DFT results

| Formula | Symmetry | Case | Functional | Remark | Result |
|---|---|---|---|---|---|
| α-cristobalite SiO2(101) slab with single (Q3) silanols at a coverage of 4.9 nm⁻² | - | surface O atom (bonded to Si, and to Si of the adsorbate; 0.3 Å below the adsorbate-free surface's top heavy atom) beside the adsorbed product of the step O-Si(nPr)(OMe)2* + H → O-Si(OMe)2* + C3H8 (earlier: Si(nPr)(OMe)3 binds at O-H and loses OMe as MeOH), coverage 0.61 per nm² | r2SCAN on r2SCAN+rVV10 geometries | the product may have lower forms | ground-state Bader charge of O -1.63 e; Bader charge on core-ionised O, counting the hole's positive charge -0.93 e |
| monoclinic HfO2 | P21/c | Li on Hf's site, charge -3 | r2SCAN | - | Bader charge of one O atom 1.9 Å from the defect center -1.27 e; Bader charge of one O atom 2.0 Å from the defect center -1.27 e; Bader charge of one O atom 2.2 Å from the defect center -1.27 e; Bader charge of one O atom 2.3 Å from the defect center -1.32 e; Bader charge of one O atom 2.4 Å from the defect center -1.31 e; Bader charge of one O atom 2.5 Å from the defect center -1.33 e |
| bare α-Al2O3(0001) | - | surface O atom (bonded to 3 Al, and to Zn of the adsorbate; 0.2 Å below the adsorbate-free surface's top heavy atom; one of 3 alike) beside reacted ZnEt2 (split into C2H5Zn (on O) and C2H5 (on Al)), coverage 0.73 per nm² | r2SCAN on r2SCAN+rVV10 geometries | other products may be lower | ground-state Bader charge of O -1.63 e; Bader charge on core-ionised O, counting the hole's positive charge -0.94 e; spread of the O 1s initial-state shifts across like atoms (highest minus lowest) 0.59 eV |
| InGaZnO4 (amorphous, 6.9 surface OH per nm²) | - | surface O atom (bonded to Zn and Ga, and to Ti of the adsorbate; 0.6 Å below the adsorbate-free surface's top heavy atom) beside the adsorbed product of the step O-H* + Ti(NMe2)4 → O-Ti(NMe2)3* + HNMe2, coverage 0.86 per nm² | r2SCAN on r2SCAN+rVV10 geometries | one small patch, and a learned potential made the glass; the surface is metastable, as it has a lower form; the product may have lower forms | ground-state Bader charge of O -1.27 e; Bader charge on core-ionised O, counting the hole's positive charge -0.79 e |